We ran r²SCAN on Zn19Hf20N40 (Cm, #8) and found that its theoretical band gap is 1.41 eV. We ran r2SCAN+rVV10 on LiPtSc6I12 (R-3, #148) and found that its formation energy is -1.37 eV/atom. We ran r²SCAN on Mn3Fe (Pmmm, #47) and found that its volume is 13.2 Å³/atom. When Bi24O37 (P1, #1) is calculated with HSE, the theoretical band gap is 2.31 eV. When Sc8RuPd5CuAu (P4/nmm, #129) is calculated with r²SCAN, the density is 7.31 g/cm³, the energy above competing phases is 22 meV/atom, the cohesive energy is 4.93 eV/atom and the states at Fermi level is 0.56 per eV per atom. We ran HSEsol on Ag2AlBO4 (I-4, #82) and found that its theoretical band gap is 2.41 eV. We ran r²SCAN on a (130) slab of HfTi4N6 (Cmcm, #63) and found that its work function is 3.14 eV. When Zr6RuSn2 (P-62m, #189) is calculated with r²SCAN, the shear modulus is 50 GPa and the Young's modulus is 131 GPa. When InZr3S6 (R-3, #148) is calculated with r2SCAN+rVV10, the bulk modulus is 30 GPa. When W4CoSi (P4/nbm, #125) is calculated with r²SCAN, the volume is 14.2 Å³/atom. We ran r2SCAN+rVV10 on Sc6Cu2O (P21/c) and found that its shear modulus is 50 GPa and its Young's modulus is 127 GPa. When Li2PbTeO6 (R3, #146) is calculated with HSE, the theoretical band gap is 3.32 eV. We ran r²SCAN on LuScPd (Pnma) and found that its bulk modulus is 82 GPa. When a (010) slab of CuMg23Cd7GaO32 (Cm, #8) is calculated with r²SCAN, the surface energy is 1.29 J/m2. As measured, BaO (cubic, Fm-3m) has a band gap of 3.8 eV (300 K). We ran evGW0 on B8 BaO and found that its theoretical band gap is 4.31 eV. When Al3GeSe2 (P3m1, #156) is calculated with r²SCAN, the volume is 24.9 Å³/atom. We ran r²SCAN on LiSr2TcO6 (I4/m, #87) and found that its magnetic moment is 0.00 μB/atom. When the (10-13) surface of 1T-MoS2 (P-3m1) is calculated with r2SCAN+rVV10 (remark: perhaps lowered by a distortion), the surface energy is 0.29 J/m2. We ran GGA-PBEsol on Zr7NbNi8BAs7 (Pm, #6) and found that its magnetic moment is 0.00 μB/atom. When a (100) slab of La3Pd3O11 (Pn-3, #201) is calculated with r²SCAN, the work function is 4.66 eV. When K4Cu2Te2S (C2/c, #15) is calculated with r²SCAN, the magnetic moment is 0.00 μB/atom. We ran r2SCAN+D4 on GaMoTe3 (P3, #143) and found that its formation energy is -0.34 eV/atom. When BaLaCuO2(BO3) (P4bm, #100) is calculated with r²SCAN, the largest atomic moment is 0.51 μB and the magnetisation is 0.00 T. When CsRbP2S6 (Pmmn) is calculated with r²SCAN, the formation energy is -0.83 eV/atom.